La3Al2I2 (space group P-1), neutral Al-on-I antisite (next to 1 I and 4 La), 28-atom cell by r2SCAN -> mean outward shift of the defect site's first shell of neighbours 0.082 Å, largest shift of a host atom 0.394 Å
Zr2Ti2Se5Te3 (space group P1), neutral V_{Ti} center, simulation box of 36 atoms by rVV10 -> mean outward shift of the defect site's first shell of neighbours 0.033 Å, largest shift of a host atom 0.318 Å
LuFe4Al8 (space group I4/mmm), neutral V_{Al} center (12-fold site), simulation box of 26 atoms by PBEsol -> mean outward shift of the defect site's first shell of neighbours -0.043 Å, largest shift of a host atom 0.224 Å
In6AsSb5 (space group C2), neutral V_{Sb} center (site 3 of 5), simulation box of 36 atoms by r2SCAN -> mean outward shift of the defect site's first shell of neighbours -0.221 Å, largest shift of a host atom 0.706 Å
Ga2NP (space group Cm), neutral V_{N} center (site 2 of 3), simulation box of 24 atoms by r2SCAN -> mean outward shift of the defect site's first shell of neighbours -0.045 Å, largest shift of a host atom 0.332 Å
ordered MoS1.75Te0.25 (space group P3m1), neutral V_{Mo} center (site 3 of 4), simulation box of 36 atoms by r2SCAN+D3(BJ) -> mean outward shift of the defect site's first shell of neighbours 0.023 Å, largest shift of a host atom 0.331 Å
MgCe (space group Pm-3m), neutral Mg_{Ce} center, simulation box of 32 atoms by PBEsol (remark: doubtful) -> mean outward shift of the defect site's first shell of neighbours -0.077 Å, largest shift of a host atom 0.077 Å
AgGeAsO5 (space group C2/c), neutral As_{Ge} center, simulation box of 32 atoms by r2SCAN -> mean outward shift of the defect site's first shell of neighbours 0.038 Å, largest shift of a host atom 0.051 Å